[SevenNet-0+D3(BJ) (machine-learned potential)] (11-20)-oriented Ba₂CdZnO₂S₂ surface in P3m1, no. 156, 6.1-Å-thick slab: surface energy = 0.63 J/m2
[DFT-PBEsol] (100)-oriented Cd₄HgSe₅ surface in I-4m2, no. 119, 8.6-Å-thick slab: surface energy = 0.30 J/m2
[DFT-r2SCAN] Al2CS in I-42d, (110) surface, 5.3 Å film: surface energy = 1.66 J/m2
[DFT-PBEsol] (110)-oriented Rb₂PdCl₃I surface in Amm2, no. 38, 8.2-Å-thick slab: surface energy = 0.17 J/m2
[vdW-DF3-opt2] (11-20)-oriented delafossite ScCuO₂ surface in R-3m, no. 166, 9.6-Å-thick slab (remark: doubtful: it includes the strain energy of another functional's geometry): surface energy = 1.23 J/m2
[DFT-HSE06] (110)-oriented FeNi₃P₂ surface in C2/c, no. 15, 13.5-Å-thick slab (remark: doubtful: it includes the strain energy of another functional's geometry): surface energy = 1.37 J/m2
[AM05] (010)-oriented YHfNi₂Al₄ surface in Amm2, no. 38, 6.1-Å-thick slab (remark: doubtful: it includes the strain energy of another functional's geometry): surface energy = 2.08 J/m2
[DFT-HSE06] (11-20)-oriented Mg₄Ag₃Ge surface in R-3m, no. 166, 11.6-Å-thick slab (remark: doubtful: it includes the strain energy of another functional's geometry): surface energy = 0.74 J/m2
[SCAN+rVV10] (010)-oriented LuH₂O₂Cl surface in P2₁/m, no. 11, 6.9-Å-thick slab (remark: doubtful: it includes the strain energy of another functional's geometry): surface energy = 0.75 J/m2
[r²SCAN+rVV10] (100)-oriented RhPtGe₂ surface in Pmn2₁, no. 31, 9.1-Å-thick slab (remark: doubtful: it includes the strain energy of another functional's geometry): surface energy = 1.90 J/m2
[PET-OMat-S (machine-learned potential)] (110)-oriented Zr₃Ga₇ surface in C2/m, no. 12, 7.7-Å-thick slab: surface energy = 1.27 J/m2
[mBEEF] (101)-oriented Nb₄Sn₃ surface in I4/mmm, no. 139, 10.6-Å-thick slab (remark: doubtful: it includes the strain energy of another functional's geometry): surface energy = 1.79 J/m2
[HISS] (110)-oriented LaTa₂Fe₃ surface in P4/mmm, no. 123, 8.6-Å-thick slab (remark: doubtful: it includes the strain energy of another functional's geometry): surface energy = -0.27 J/m2
[MACE-MPA-0 (machine-learned potential)] (100)-oriented FeIrB surface in Fdd2, no. 43, 8.4-Å-thick slab: surface energy = 2.19 J/m2
[DFT-HSE06] (11-20)-oriented strontium hexafluorotitanate surface in R-3m, no. 166, 7.2-Å-thick slab: surface energy = 0.06 J/m2
[DFT-r2SCAN] (11-20)-oriented Sc₄Au₃In surface in R-3m, no. 166, 4.8-Å-thick slab: surface energy = 1.15 J/m2